formula, symmetry, system, method, remark, a_iso(¹⁰⁷Ag) [MHz], b(¹⁰⁷Ag) (A∥ = a + 2b) [MHz]
monoclinic ZrO2, P21/c, "Ag on Zr's site, charge -2, spin 1/2, about C1 symmetry, nucleus: Ag with 4 O at 2.07 to 2.21 Å, part of the defect and with the most spin", PBEsol on HSE06 geometries, "transition-metal guests' couplings missed their lab check; the orbital term is left out, and may be large", 63.6, 30.1